crystal & symmetry & case & theory & remark & result \\
\hline
c-In2O3 & - & pair made of gallium substituting for indium and a vacant indium site (Ga_In–Va_In), charge 0, spin 1/2, on the In site with 6 O at a mean 2.19 Å and the In site with 6 O at a mean 2.19 Å, about C1 symmetry, nucleus: Ga with 5 O at 1.88 to 2.12 Å, part of the defect, 3.3 Å from the atom with the most spin & HSE & the isotropic part lacks core polarization & ⁶⁹Ga isotropic hyperfine coupling -1.52 MHz; Ga-69 dipolar hyperfine constant A_dip (A∥ = A_iso + 2A_dip) 0.30 MHz \\
dissociation of adsorbed SiClN(CH3)2 into adsorbed N(CH3)2 and SiCl on Si-terminated hexagonal MoSi2(10-11) & - & - & harmonic transition-state theory on RPBE//rev-vdW-DF2 & the surface itself rearranges & log₁₀ of the forward rate constant kf (s⁻¹) at 200 °C 9.6; log₁₀ of the forward rate constant kf (s⁻¹) at 300 °C 10.3; log₁₀ of the forward rate constant kf (s⁻¹) at 400 °C 10.7; log10 of the backward rate constant in site⁻¹ s⁻¹ at 300 °C and unit coverages 7.5 \\
ScAu4 & #87 & r2SCAN structure & r²SCAN + Boltzmann transport with a constant mean free path & not checked against measurements & transverse Lorentz-force magnetoresistance Δρ/ρ (mean over three axes, B × MFP = 100 T nm) 1.2 %; transverse Lorentz-force magnetoresistance Δρ/ρ (mean over three axes, B × MFP = 1000 T nm) 30 %; longitudinal orbital MR ratio [ρ(B) − ρ(0)]/ρ(0) at Bℓ = 100 T nm, three-axis mean 0.78 %; longitudinal orbital MR ratio [ρ(B) − ρ(0)]/ρ(0) at Bℓ = 1000 T nm, three-axis mean 19 % \\
a-InGaZnO (In:Ga:Zn = 10:1:1) & - & In atom (bonded to 4 O; to 5 O without the defect; 2.14 Å from the defect) at an O vacancy holding one H (charge -1; as H on metal; the missing O was bonded to 3 In; nearest metals Ga at 1.6 Å, In at 2.1 Å, In at 2.1 Å, In at 2.2 Å and In at 3.9 Å) & r²SCAN & such values missed their lab check, which had only other elements; a learned potential made the glass; it may ionize in a larger cell; metals trap two of the electrons, and in HSE06 such forms are almost never as stable as charge +1 & QCC C_Q for In-115 206 MHz; EFG tensor asymmetry 0.83 \\
reaction Hf(N(CH3)2)3N* → Hf(N(CH3)2)2N* + N(CH3)2* on Hf/N-terminated HfN(100) & - & - & rev-vdW-DF2 & this method missed its lab check; the program warned about an electronic state & forward activation barrier from the adsorbed reactant 1.13 eV \\
LaLuO3 in its perovskite form & - & stress-free, space group Pnma, pseudocubic axes a ≤ b ≤ c & r²SCAN+rVV10 & this method missed its lab check & frequency of the soft mode polarized along a 91 1/cm; soft-mode frequency ωs in the b direction 130 1/cm; soft-mode frequency ωs in the c direction 130 1/cm; soft-mode fraction of the ionic dielectric tensor component ε_ion,aa 0.36; fraction of the b-axis ionic permittivity due to the soft mode 0.20; ratio of the soft-mode dielectric strength to the ionic permittivity along c 0.20 \\
W2N & #141 & randomly distributed substitutional Cl on N sites, 12.0 per 100 lattice sites, or 36% of the N sites & GGA-PBEsol & the lattice partly rebuilt itself on relaxing; a cell changed shape, which a film might not allow; not fully relaxed & root-mean-square displacement of atoms from their ideal lattice positions 0.83 Å; largest principal strain against the perfect crystal at equal volume (in any cell, uncertain by up to 2 points) 12.3 % \\
gas-phase dissociative ionization e⁻ + Ir(acac)(CO) → Ir(CO)⁺ + acac + 2 e⁻ & - & acac: acetylacetonato & ωB97M-V//ωB97X-D3(BJ) & not checked against measurements & thermodynamic energy threshold E_thr at 0 K 11.92 eV \\
gas-phase elimination of atomic fluorine from TiHF⁺ yielding TiH⁺ & - & - & ωB97M-V//ωB97X-D3(BJ) & not checked against measurements & energy change on dissociation at 0 K 5.21 eV \\
single Cu adatom at an Ru-substituted A-type step of Cu(111), with every second edge atom replaced by Ru & - & - & transition-state theory on r²SCAN+rVV10 with PBEsol's prefactor & this method missed its lab check on barriers; the added element's arrangement is assumed & hopping rate per path for step descent at 25 °C 60000 s⁻¹; hopping rate per path for step descent at 100 °C 2e+06 s⁻¹; hopping rate per path for step descent at 250 °C 1.1e+08 s⁻¹; hopping rate per path for step descent at 400 °C 9.5e+08 s⁻¹ \\
cyclo[C(CH2CH3)(O)CCHCHCH] adsorbed on Ru(10-15) & - & - & rev-vdW-DF2 & - & net adsorbate charge (Bader partitioning of the electron density) -1.07 e; adsorbate-induced work function change, one adsorbate per 1.35 nm² -0.41 eV; maximum harmonic vibrational wavenumber of the adsorbate 3054 1/cm \\
the gas-phase dissociative ionization e⁻ + TaH5 → TaH4⁺ + H + 2 e⁻ & - & - & B2GP-PLYP-D3(BJ)//ωB97X-D3(BJ) & not checked against measurements & thermodynamic energy threshold E_thr at 0 K 10.44 eV \\
freestanding (110)-oriented tetragonal Hf0.5Zr0.5O2 (P42/nmc) thin film with a thickness of 6 cation layers & - & indexed on a 3.6 × 3.6 × 5.2 Å cell, Hf and Zr in alternate planes, with 1 × (O replaced by 2 Cl) on each face per 26 Å² cell & r²SCAN on r²SCAN+rVV10 geometries & not checked against measurements; the film left that phase as it relaxed, and what it became depends on the search & surface excess energy per unit area, averaged over the top and bottom surfaces and referenced to the crystal and free HCl and H2O at 0 K 0.935 J/m²; E_rel w.r.t. bulk monoclinic P21/c, HCl(g) and H2O(g) at 0 K 369.1 meV per cation; surface reaction energy for HCl on the bare film, per O swapped for 2 Cl with H2O eliminated (negative if downhill) -1.613 eV; absolute vacuum-level difference between the two surfaces 0.00 eV \\
bare W(110) & - & reaction Mo(CO)6 → Mo(CO)5* + CO* at a full inhibitor layer of butanal (bound by butanal → C4H7O* + ½ H2; 4.0 per nm²), 1.48 nm² cell, gas at 10 Pa & transition-state theory on r²SCAN+rVV10 & not checked against measurements; from a constrained structure, not a true saddle; the inhibitors move aside, over an unknown barrier; with estimated vibrations & Arrhenius Ea of the reaction from the adsorbed state at 250 °C 1.01 eV; log10 of the prefactor of the reaction from the adsorbed state in s⁻¹ at 250 °C 10.0; log10 of the rate constant from the adsorbed state in s⁻¹ at 250 °C 0.3; log10 of the rate constant of the reverse reaction in s⁻¹ at 250 °C -0.7; base-10 logarithm of the per-site forward rate in s⁻¹ at 250 °C, assuming no reverse reaction -9.2 \\
reaction Al(hfac)Cl* → AlCl* + hfac* on Al-terminated θ-CuAl2(001) & - & hfac: hexafluoroacetylacetonate & harmonic transition-state theory on r²SCAN+rVV10//rev-vdW-DF2 & the same calculation in rev-vdW-DF2 missed its lab check on barriers; DFT didn't follow the whole path & log₁₀ of the forward rate constant kf (s⁻¹) at 200 °C 3.6; log₁₀ of the forward rate constant kf (s⁻¹) at 300 °C 5.2; log₁₀ of the forward rate constant kf (s⁻¹) at 400 °C 6.4 \\
amorphous WO3, OH coverage 4.1 nm⁻² (native WOx model) & - & MoCl5 adsorbed on a full inhibitor layer of butanethiol (bound by BuSH + OH* → C4H9S* + H2O; 4.1 per nm²), less one molecule per cell,, 1.46 nm² cell & r²SCAN+rVV10 & not checked against measurements; includes a rearrangement of the surface; one patch of a glass that a learned potential made & adsorption energy for molecular (undissociated) adsorption, negative if favorable -1.34 eV \\
solid-state Zn(C5H14N2)Cl2 whose C5H14N2 unit is written CN(C)CCCN in SMILES & - & molecular crystal, space group P21/c, 8 formula units per primitive cell & rev-vdW-DF2 & this method missed its lab check on differences between like compounds; this functional's sublimation energies depend on the pseudopotentials & sublimation energy excluding zero-point and thermal contributions 150.5 kJ mol⁻¹; Δ_subH at 298 K (approximated by static Δ_subE − 2RT) 145.6 kJ mol⁻¹; ΔE (crystal → unrelaxed gas-phase molecules) 170.3 kJ mol⁻¹; negative of the monomer deformation energy in the crystal (−E_def) -19.8 kJ mol⁻¹ \\
CuAu-ordered GaAlAs2 & P-4m2 & Y on Al's site, an ordered alloy & DD-RSH-CAM & - & only stable charge state 0.00 e \\
Ga-Zn-O in the amorphous phase (Ga:Zn at. ratio 1:2) & - & Zn atom (bonded to 4 O; 2.92 Å from the defect) at interstitial H (charge -1; as H on metal; nearest metals Ga at 1.6 Å, Zn at 1.8 Å, Zn at 2.8 Å, Ga at 2.9 Å and Ga at 2.9 Å) & r²SCAN & not checked against measurements; a learned potential made the glass; usually not the lowest form at this charge; without the cell's charged background, about 0.2 eV higher per unit of positive charge; with the core hole its sign may differ & initial-state chemical shift of the Zn 1s binding energy from its mean in the defect-free film -0.12 eV; initial-state ΔBE(Zn 1s) vs. the same atom without the defect -0.25 eV \\
gas-phase ion-pair formation e⁻ + La(iPrCp)2 → La(iPrCp)⁺ (rearranged) + iPrCp⁻ + e⁻ & - & - & r²SCAN-D4//ωB97X-D3(BJ) & not checked against measurements & thermodynamic energy threshold E_thr at 0 K 7.00 eV \\
hydroxylated anatase TiO2(001) at a terminal OH coverage of 4.7 nm⁻² & - & C atom (in C4H12N, which has no bond to the surface; bonded to 2 H and 2 C; one of 2 alike) of reacted BuNH2 (turned into C4H12N (with H from the slab, with no bond to the surface)), coverage 0.78 per nm² & PBEsol ΔSCF on r²SCAN+rVV10 geometries & not checked against measurements; the real surface's full reconstruction is left out; other products may be lower & core-level C 1s binding-energy shift (relative to C bonded to 2 H and 2 C in gaseous BuNH2, 1.52 and 1.52 Å from its heavy neighbours) -0.05 eV \\
clean Si(100)-p(2×2) with buckled dimers & - & surface Si atom (bonded to 3 Si, and to O of the adsorbate; 0.5 Å below the adsorbate-free surface's top heavy atom) beside intact adsorbed iPrOH, coverage 0.85 per nm² & r²SCAN+rVV10 & - & minimum bond distance r_min(Si–Si) 2.36 Å; largest bonded Si–Si distance 2.40 Å; Si(surface)-O(adsorbate) bond distance 1.86 Å \\
gas-phase reaction W(NtBu)2(NMe2)2 + NH3 → W(NtBu)2(NH2)(NMe2) + HNMe2 & - & - & r²SCAN-D4//PBE0-D3(BJ) & not checked against measurements; the barrier from the reactants' complex may be much higher & one-step enthalpic barrier at 298 K, measured from the isolated reactants 40.4 kJ mol⁻¹ \\
ZnInGaO4 & R3m & Gd on Zn's site & DD-RSH-CAM & - & shortest Gd–O bond length, q = +1 2.15 Å; off-center displacement of Gd (charge state +1) 0.03 Å \\